ZrGe2 in Fddd, on the lattice of TaGe2; PBEsol (remark: without LO-TO splitting); highest-frequency Γ mode without LO–TO splitting: 321 1/cm
TiGeO4 in #119, (001) plane strained biaxially by +1%; PBEsol (remark: without LO-TO splitting); highest-frequency Γ mode without LO–TO splitting: 717 1/cm
Sc4PSb3 in #65; MACE-MPA-0 (machine-learned potential) (remark: without LO-TO splitting); highest-frequency Γ mode without LO–TO splitting: 255 1/cm
Cd6STe5 in #164; PBEsol (remark: without LO-TO splitting); highest-frequency Γ mode without LO–TO splitting: 180 1/cm
Ba2BeN2 in #139, ε_[100] = -0.75%, uniaxial; PBEsol (remark: without LO-TO splitting); highest-frequency Γ mode without LO–TO splitting: 1181 1/cm
MoC in #63, P = 4 GPa; HSE12 (remark: without LO-TO splitting); highest-frequency Γ mode without LO–TO splitting: 576 1/cm
Pt7Au in #225; N12 (remark: without LO-TO splitting); highest-frequency Γ mode without LO–TO splitting: 193 1/cm
rhombohedral BiAlO3 in R3c, +0.8% biaxial strain in the (11-20) plane; PBEsol (remark: without LO-TO splitting); highest-frequency Γ mode without LO–TO splitting: 710 1/cm